{"formula": "Si", "sg": "Fd3̄m", "case": "periodically ordered alloy containing 1 B_Si per 32 Si lattice sites, neutral Si₃₁B supercell, space group I4̄3m, (111)[112̄] shear, all other stress components relaxed", "xc": "r²SCAN", "true shear stress (at 21% shear strain) [GPa]": 8.43, "true shear stress (at 24.5% shear strain) [GPa]": 8.74, "true shear stress (at 28% shear strain) [GPa]": 9.14, "true shear stress (at 31.5% shear strain) [GPa]": 9.47, "true shear stress (at 35% shear strain) [GPa]": 9.27}